Formula, System, Theory, Nearest Co neighbor distance of the Al solute [Å], Nearest Si neighbor distance of the Al solute [Å], Bader charge of the aluminum solute [e], V_Voronoi of the Al solute [Å^3]
Al at a Co site of the [001] Σ5 (310) symmetric tilt grain boundary in C1 (CaF2-type) CoSi2, "most stable site, one solute atom per 0.89 nm²", DFT (r2SCAN), 2.44, 2.45, 2.06, 14.2